Simulation summary

PET-OMat-S (machine-learned potential) run on Ca3Ag3P2Sb (P-6), on the lattice of Ca3Ag3P2As finished: min. optical phonon freq. at Γ (imag. as negative) = 68.98 1/cm
MACE-MPA-0 (machine-learned potential) run on MgZn2O3 (P-3m1) finished: energy relative to the C2/m ordering with 50% unlike pairs = 6.135 meV per atom